Computed values

DFT-r2SCAN gives MgVNi6 (P4/mmm) a volume-normalised absorption cross-section of a small spherical particle in water over 400–700 nm of 10 μm²/μm³ and a volume-normalised absorption cross-section of a small spherical particle in water over 700–1350 nm of 2.2 μm²/μm³.
DFT-r2SCAN gives AlAu2Ca (R-3m) a volume-normalised absorption cross-section of a small spherical particle in water over 400–700 nm of 35 μm²/μm³ and a volume-normalised absorption cross-section of a small spherical particle in water over 700–1350 nm of 4.4 μm²/μm³.
DFT-r2SCAN predicts that Sc2Zn3Ga4 (Cmce) has a volume-normalised absorption cross-section of a small spherical particle in water over 400–700 nm of 12 μm²/μm³ and a volume-normalised absorption cross-section of a small spherical particle in water over 700–1350 nm of 3.7 μm²/μm³.
DFT-r2SCAN gives Pt3Mg5 (I4/mcm) a volume-normalised absorption cross-section of a small spherical particle in water over 400–700 nm of 23 μm²/μm³ and a volume-normalised absorption cross-section of a small spherical particle in water over 700–1350 nm of 3.7 μm²/μm³.
DFT-r2SCAN gives ZrScB24 (R-3m) a volume-normalised absorption cross-section of a small spherical particle in water over 400–700 nm of 12 μm²/μm³ and a volume-normalised absorption cross-section of a small spherical particle in water over 700–1350 nm of 18 μm²/μm³.
DFT-r2SCAN gives Rh5Te8 (P-3m1) a volume-normalised absorption cross-section of a small spherical particle in water over 400–700 nm of 17 μm²/μm³ and a volume-normalised absorption cross-section of a small spherical particle in water over 700–1350 nm of 5.4 μm²/μm³.
r2SCAN+rVV10 predicts that InPd3Sr2Sb4 (P-4m2) has a volume-normalised absorption cross-section of a small spherical particle in water over 400–700 nm of 17 μm²/μm³ and a volume-normalised absorption cross-section of a small spherical particle in water over 700–1350 nm of 8.3 μm²/μm³.
r2SCAN+U predicts that cobalt dioxide (CoO2) (Pbcn) has a volume-normalised absorption cross-section of a small spherical particle in water over 400–700 nm of 12 μm²/μm³ and a volume-normalised absorption cross-section of a small spherical particle in water over 700–1350 nm of 5.5 μm²/μm³.
DFT-r2SCAN gives IrZr2Ge (P2_1/m) a volume-normalised absorption cross-section of a small spherical particle in water over 400–700 nm of 14 μm²/μm³ and a volume-normalised absorption cross-section of a small spherical particle in water over 700–1350 nm of 5.6 μm²/μm³.
r2SCAN+rVV10 predicts that ordered Sr0.5Ca0.5Cu (R3m) has a volume-normalised absorption cross-section of a small spherical particle in water over 400–700 nm of 45 μm²/μm³ and a volume-normalised absorption cross-section of a small spherical particle in water over 700–1350 nm of 6.3 μm²/μm³.
DFT-r2SCAN predicts that Zr2PdH2 (I4/mmm) has a volume-normalised absorption cross-section of a small spherical particle in water over 400–700 nm of 23 μm²/μm³ and a volume-normalised absorption cross-section of a small spherical particle in water over 700–1350 nm of 7.3 μm²/μm³.
DFT-r2SCAN predicts that Al3Mo4Sc2C3 (Cmcm) has a volume-normalised absorption cross-section of a small spherical particle in water over 400–700 nm of 16 μm²/μm³ and a volume-normalised absorption cross-section of a small spherical particle in water over 700–1350 nm of 5.3 μm²/μm³.
DFT-r2SCAN predicts that RhZn3 (I4/mmm) has a volume-normalised absorption cross-section of a small spherical particle in water over 400–700 nm of 20 μm²/μm³ and a volume-normalised absorption cross-section of a small spherical particle in water over 700–1350 nm of 5.9 μm²/μm³.
DFT-r2SCAN gives Pt2RhTa (P4/mmm) a volume-normalised absorption cross-section of a small spherical particle in water over 400–700 nm of 6.2 μm²/μm³ and a volume-normalised absorption cross-section of a small spherical particle in water over 700–1350 nm of 3.0 μm²/μm³.
DFT-r2SCAN predicts that CuPd2Mn (Fm-3m) has a volume-normalised absorption cross-section of a small spherical particle in water over 400–700 nm of 18 μm²/μm³ and a volume-normalised absorption cross-section of a small spherical particle in water over 700–1350 nm of 4.8 μm²/μm³.
DFT-r2SCAN predicts that Sc2BiAs (P63/mmc) has a volume-normalised absorption cross-section of a small spherical particle in water over 400–700 nm of 11 μm²/μm³ and a volume-normalised absorption cross-section of a small spherical particle in water over 700–1350 nm of 5.9 μm²/μm³.